Computed values

Crystal	Symmetry	Case	Functional	Mean atomic volume [Å³ per atom]
monoclinic MgCd2Te3	Cm, No. 8	Cm configuration	GGA-PBEsol	33.7
orthorhombic LaPdZn	Pnma, No. 62	-2% axial strain in the [001] direction	GGA-PBEsol	20.7